DFT results

crystal & symmetry & case & method & remark & result \\
\hline
tetragonal Mg-Mn-Sn compound MgMnSn & P4/nmm & As dopant on a Sn site, 1 in 8 & r2SCAN & - & DOS within ~0.4 eV of EF 0.428 states/eV per atom; DOS spin polarization near EF -32.25 %; total magnetization of the cell 30.99 μ_B; maximum site-projected spin moment 4.043 μ_B \\
orthorhombic GeCSi6 & Cmm2 & - & LDA & - & DOS within ~0.4 eV of EF 0.078 states/eV per atom \\
Hf2Nb2In & I4/mmm & - & LDA & - & DOS within ~0.4 eV of EF 0.907 states/eV per atom \\
tetragonal Sr-Sc-Pt-In compound SrScPt2In & I-4m2 & Cd dopant on an In site, 1 in 5 & r2SCAN & - & DOS within ~0.4 eV of EF 0.605 states/eV per atom \\
TaNbMo5P7 & P3m1 & neutral Mo vacancy (site 2 of 5), 42-atom cell & HSE06 & - & DOS within ~0.4 eV of EF 0.328 states/eV per atom \\
WTaS2Se2 & - & 2D sheet & r2SCAN & - & DOS within ~0.4 eV of EF 0.422 states/eV per atom \\
A15 Mo3Ge & Pm-3n & Li substituting for Mo, 1 in 24 & LDA & - & DOS within ~0.4 eV of EF 0.518 states/eV per atom \\
SrMg5 & P6/mmm & Pb substituting for Mg (6-fold site), 1.67% Pb & vdW-DF-C09 & - & DOS within ~0.4 eV of EF 0.571 states/eV per atom \\
tetragonal Fe-Pd-Cu compound FePd2Cu & P4/mmm & neutral interstitial O atom, 32-atom cell & PBEsol+U & - & DOS within ~0.4 eV of EF 0.516 states/eV per atom; DOS spin polarization near EF -49.11 %; total magnetization of the cell 32.44 μ_B; maximum site-projected spin moment 3.631 μ_B \\
AgGa2Se4 & I-4 & Ge substituting for Ga (site 1 of 2), 1 in 10 & PBEsol & - & DOS within ~0.4 eV of EF 0.590 states/eV per atom \\
triclinic Sc-Ni-Zn compound ScNi2Zn10 & P-1 & - & PBEsol & - & DOS within ~0.4 eV of EF 0.434 states/eV per atom \\
AuO & C2/c & - & PBEsol & doubtful: it relaxed to a cell whose proportions differ from the given one's by over 8% & DOS within ~0.4 eV of EF 0.261 states/eV per atom \\
tetragonal La-Pd-Al compound LaPd4Al2 & I4/mmm & - & vdW-DF2 & - & DOS within ~0.4 eV of EF 0.440 states/eV per atom \\
Zr2Ta2AlC3 & P3m1 & neutral Al-on-Ta antisite (site 4 of 4), 48-atom cell & HSE06 & - & DOS within ~0.4 eV of EF 0.311 states/eV per atom \\
cubic zinc lead selenide ZnPb3Se4 & Pm-3m & - & LDA & doubtful & DOS within ~0.4 eV of EF 0.190 states/eV per atom \\
monoclinic MoTi3S4Se2Te2 & Cm & - & vdW-DF & - & DOS within ~0.4 eV of EF 0.581 states/eV per atom; DOS spin polarization near EF 1.05 %; maximum site-projected spin moment 0.854 μ_B \\
orthorhombic Ta-Nb-Co-Cu compound TaNbCo3Cu & Amm2 & Mo dopant on a Ta site, 1 in 6 & r2SCAN+SOC & - & DOS within ~0.4 eV of EF 1.236 states/eV per atom \\
rhombohedral titanium tantalum carbide Ti7TaC4 & R3m & - & vdW-DF3-opt2 & - & DOS within ~0.4 eV of EF 0.592 states/eV per atom \\
TaMnFe2Co4As4 & Pm & - & PBEsol & - & DOS within ~0.4 eV of EF 0.784 states/eV per atom; DOS spin polarization near EF -23.23 %; maximum site-projected spin moment 2.930 μ_B; formation energy referenced to the Pmc21 phases of MnFeCo2As2 and TaFeCo2As2 4.846 meV/atom \\
trigonal iridium aluminum silicide IrAl6Si2 & P31m & Ru dopant on an Ir site, 1 in 6 & HSE06 & doubtful & DOS within ~0.4 eV of EF 0.201 states/eV per atom \\
hexagonal Ti-Cr-Ir compound TiCrIr6 & P-6m2 & neutral interstitial C atom, 24-atom cell & optPBE-vdW & - & DOS within ~0.4 eV of EF 0.638 states/eV per atom \\
VPt2Pd6 & Fmmm & neutral Pd vacancy (next to 8 Pd, 2 Pt and 2 V), 27-atom cell & PBEsol & - & DOS within ~0.4 eV of EF 0.978 states/eV per atom \\
trigonal titanium cobalt nickel silicide Ti2Co2NiSi4 & P-3m1 & - & HSE06 & - & DOS within ~0.4 eV of EF 0.326 states/eV per atom \\
orthorhombic Ca-Mg-Rh compound CaMg4Rh & Pmma & neutral Mg vacancy (5-fold site), 24-atom cell & PBEsol & - & DOS within ~0.4 eV of EF 0.530 states/eV per atom \\